DFT results

Mo₁₄NbHf (Cmmm) by r²SCAN → ⟨q_Bader⟩(Hf) 1.16 e, ⟨q_Bader⟩(Nb) 0.63 e, ⟨q_Bader⟩(Mo) -0.13 e
Be₂Ge₂As₃P (C2) by r²SCAN → bulk modulus K 80 GPa
GaMg₂LaSi (I4mm) by r²SCAN → ε″ (interband, 3 eV) 14, ε″ (interband, 5 eV) 8.0
WTi₂Si₂ (P4/mbm) by r²SCAN → mean interband ε″ (800–2500 nm) 42
hexagonal Li3Sb (P63/mmc) by r²SCAN → 11 component of the elastic stiffness tensor in Voigt notation 77.2 GPa, 12 component of the elastic stiffness tensor in Voigt notation 15.1 GPa, 13 component of the elastic stiffness tensor in Voigt notation 1.5 GPa, 33 component of the elastic stiffness tensor in Voigt notation 76.5 GPa, 44 component of the elastic stiffness tensor in Voigt notation 17.2 GPa
InPdRhZr (F4̄3m) by r²SCAN → shear elastic modulus 36.9 GPa, Young's modulus E 103 GPa, Poisson's coefficient ν 0.40, crystal density 9.91 g/cm^3, bulk modulus B 166 GPa, universal elastic anisotropy (AU) 3.2
Hf₃Ge₂ (P4/mbm) by r²SCAN → unscreened plasma frequency 3.40 eV, square root of the mean-square Fermi velocity 3.68 ×10⁵ m/s, ρλ 16.2 ×10⁻¹⁶ Ω m², lowest Drude plasma frequency 3.23 eV, largest intraband plasma frequency 3.72 eV, ρ × λ (best axis) 13.1 ×10⁻¹⁶ Ω m²
Rh₃PtLi₃O₈ (R3̄m) by HSE → calculated direct gap Eg^dir 3.29 eV, calculated band gap with SOC 3.33 eV, calculated minimum direct band gap with spin-orbit coupling 3.33 eV
NiCoFeTa (Pmmm) by r²SCAN → unscreened Drude plasma frequency ħω_p 3.83 eV, lowest of the three principal unscreened plasma energies 3.71 eV, energy of the lowest-lying plasmon 16.91 eV, opaque-surface solar absorptance α_sol 41 %, VLT (10 nm film) 10 %, width of the photon-energy range with hyperbolic dispersion 0.00 eV
PtCs₂Sb₂ (Cmcm) by r2SCAN+rVV10 → n(Sb 5p) per atom summed over filled states 3.8, DOS-weighted average of E − E_VBM over occupied Sb 5p states -1.89 eV
OsCuLaSrO₆ (P1) by r²SCAN → electron DOS effective mass 7.4 m_0, Nc at 300 K 5e+20 cm^-3, energy difference from the first conduction band to the next with the same spin 0.54 eV, effective mass (holes) 3.1 m_0, hole DOS mass mdh 4.7 m_0, Nv at 300 K 2.5e+20 cm^-3
CoMg₂Sc₆ (Amm2) by r²SCAN → n(Sc 3d) per atom summed over filled states 1.9, occupied Sc 3d band center relative to the Fermi level -1.05 eV, n(Co 3d) per atom summed over filled states 7.9, occupied Co 3d band center relative to the Fermi level -1.94 eV
Bi₂PdY₆ (P6̄2m) by r2SCAN+rVV10 → DOS at the Fermi level (SOC included) 0.59 per eV per atom
TcPaO₅ (C2/c) by r²SCAN → electronic DOS at the Fermi energy 0.29 per eV per atom
NpTl₂KBr₈ (C2/m) by r2SCAN+rVV10 → volume per atom 37.1 Å^3/atom
V₅CoO₁₂ (P1) by r2SCAN+U → μ_Co 2.58 Bohr magnetons